When LiZn4As3 [R-3m] is calculated with r²SCAN, the electron density of states mass is 1.1 m_e, the effective density of conduction states at 300 K is 2.8e+19 per cm³, the distance to the next conduction band is 1.07 eV, the hole mass is 0.56 m_e, the hole density of states mass is 1.0 m_e and the effective density of valence states at 300 K is 2.5e+19 per cm³.

When C24H24Cl2CuN8O10 [P-1] is calculated with r2SCAN+rVV10, the quadrupole coupling size (Cl) is 1.68 MHz and the highest NQR line (Cl) is 0.848 MHz.

When C4H14F6N8S2Si [P-1] is calculated with r2SCAN+rVV10, the electrons per atom (filled shells, H 1s) is 0.5, the band centre from the valence band top (filled shells, H 1s) is -8.16 eV, the electrons per atom (filled shells, S 3p) is 4.4, the band centre from the valence band top (filled shells, S 3p) is -1.17 eV, the electrons per atom (filled shells, F 2p) is 5.7 and the band centre from the valence band top (filled shells, F 2p) is -4.47 eV.

We ran r2SCAN+U on Sr4CrTa3O12 [Im-3m] and found that its states at Fermi level with spin-orbit coupling is 0.18 per eV per atom.

When Cm5Ru2O12 [C2/m] is calculated with r²SCAN, the sizes of spin moments (with spin-orbit coupling, Cm) is 6.16 μB and the sizes of spin moments (with spin-orbit coupling, Ru) is 1.27 μB.

When Sc6MnCu5 [Immm] is calculated with r²SCAN, the net magnetic moment is 0.0 μB per atom.

When Rb2CaF4 [I4/mmm] is calculated with r²SCAN, the volume is 20 Å³ per atom.

We ran r2SCAN+U on Li5Ni7O12 [C2] and found that its Curie Weiss temperature is -127 K.